formula	space group	system	method	result
monoclinic LuNbO$_{4}$ (lutetium orthoniobate)	No. 4	-	MACE-MPA-0 (machine-learned potential)	bulk elastic modulus 179 GPa
monoclinic HfNbSe$_{4}$	No. 10	2D sheet, 1 layer	PBE+D3(BJ)	E$_{f}$ -0.9 eV atom⁻¹
monoclinic Na$_{2}$CeYSe$_{4}$	No. 12	(010) face, 4.2 Å film	DFT-PBEsol	electron affinity χ 3.2 eV
tetragonal ZrLi	No. 129	(100) face, 6.0 Å film	DFT-PBE	work function Φ 3.2 eV